Calculated properties

| formula | system | method | remark | Gibbs energy rise at 25 °C (between the two points that set ωB97M-V's barrier) [kJ/mol] |
|---|---|---|---|---|
| breaking of the Si-N bond in a cluster model of SiCN, Si(CH3)(NH2)2-NHSiH3, on reaction with OH⁻ in the aqueous phase | 3 additional explicit water molecules, 1 M etchant, associative mechanism | B3LYP-D4/C-PCM | this method missed its lab check; ωB97M-V's Si-N barriers are far below those from measured etch rates | 88.0 |
| the aqueous cleavage of the Si-H bond of SiH3-H by water | 3 further explicit waters, in pure water, direct path with no adduct | B3LYP-D4/C-PCM | this method missed its lab check | 142.1 |
| aqueous Si-Si bond oxidation reaction SiH2(OH)-SiH2SiH3 + H2O2 (cluster model of silicon) | explicit solvation by 3 extra waters, 1 molar etchant, oxidation in more than one elementary step | B3LYP-D4/C-PCM | this method missed its lab check | 95.6 |
| NH3-assisted hydrolysis of the Si–N bond in the silicon nitride cluster model Si(NH2)3-NHSiH3 in aqueous solution | 3 additional explicit water molecules, 1 M etchant, associative mechanism | B3LYP-D4/C-PCM | this method missed its lab check; ωB97M-V's Si-N barriers are far below those from measured etch rates | 76.5 |
| Si–N bond-breaking step in wet etching of silicon nitride by aqueous F⁻ (Si(OH)-NH at one corner of a Si4(NH)6 cage cluster, H at the others) | 3 additional explicit water molecules, 1 M etchant, associative mechanism | B3LYP-D4/C-PCM | this method missed its lab check; ωB97M-V's Si-N barriers are far below those from measured etch rates | 51.1 |
| wet-etch step in which aqueous OH⁻ breaks the SiH2-Si bond on a Si(100)-like edge of the H-capped Si10 cage | 3 additional explicit water molecules, 1 M etchant, associative mechanism | B3LYP-D4/C-PCM | this method missed its lab check | 65.1 |
| Si(OSiH3)2(GeH3)-GeH3 + HF2⁻(aq) (Si–Ge cleavage, cluster model of SiGe under native oxide) | 3 additional explicit water molecules, 1 M etchant, associative mechanism | B3LYP-D4/C-PCM | this method missed its lab check; ωB97M-V's barriers for Ge and SiGe are far above those from measured etch rates | 65.9 |
| the aqueous cleavage of the Ge-Si bond of GeH(GeH3)2-SiH3 (a cluster model of SiGe) by HF2⁻ | 3 further explicit waters, etchant at 1 mol/L, direct path with no adduct | B3LYP-D4/C-PCM | this method missed its lab check; ωB97M-V's barriers for Ge and SiGe are far above those from measured etch rates | 184.3 |
| the aqueous cleavage of the Si-C bond of Si(OH)3-C(SiH3)3 (a cluster model of SiC or SiCO) by water | 3 further explicit waters, in pure water, direct path with no adduct | B3LYP-D4/C-PCM | this method missed its lab check | 132.0 |
| breaking of the Si-N bond by OH⁻(aq) in SiN_x modeled as the cluster SiF3-NHSi(OH)3 | 3 additional explicit water molecules, 1 M etchant, associative mechanism | B3LYP-D4/C-PCM | this method missed its lab check; ωB97M-V's Si-N barriers are far below those from measured etch rates | 71.8 |
| wet-etch step in which aqueous H2O2 breaks the Al-O bond of the Al2O3 cluster model Al(OH)F(H2O)-OAl(OH)2(H2O) while keeping its own O-O bond | with 3 extra explicit water molecules and 1 M etchant, route where the new group first attaches to the metal | B3LYP-D4/C-PCM | this method missed its lab check; the metal has fewer neighbors than in many solids, so may react far more easily than its film; the metal may hold too few waters; ωB97M-V's barriers on metals are below measured ones; forms with a further bridge, which can be much lower, were left out | 36.5 |
| aqueous oxidation of the Si-Si bond of SiH2(SiH3)-SiH3 (a cluster model of silicon) by H2O2 with H3O⁺ | 3 extra waters included explicitly, relative to the preassociated etchant at 1 M, single-step oxidation path | B3LYP-D4/C-PCM | this method missed its lab check | 119.8 |
| Si-H scission by H2O (aq., Si(SiH3)(SnH3)(OH)-H cluster for SiGeSn) | adduct-free direct route in pure H₂O, 3 explicit waters in addition to the reactants | B3LYP-D4/C-PCM | this method missed its lab check | 118.8 |
| the aqueous oxidation of the Si-Si bond of Si(SiH3)2(OH)-SiH3 (a cluster model of silicon) by HOCl | 3 further explicit waters, etchant at 1 mol/L, one-step oxidation | B3LYP-D4/C-PCM | this method missed its lab check | 74.9 |
| aqueous cleavage of the Si-N bond of Si(OSi(OH)3)(OH)2-NHSiH3 (a cluster model of nitride with silica on it) by F⁻ | 3 additional explicit water molecules, 1 M etchant, associative mechanism | B3LYP-D4/C-PCM | this method missed its lab check; ωB97M-V's Si-N barriers are far below those from measured etch rates | 61.2 |
| aqueous HF etch step on SiN_x (cage cluster Si4(NH)6, Si-N bond broken at corner SiF-NH, other corners H-passivated) | 3 additional explicit water molecules, 1 M etchant, associative mechanism | B3LYP-D4/C-PCM | this method missed its lab check; ωB97M-V's Si-N barriers are far below those from measured etch rates | 26.9 |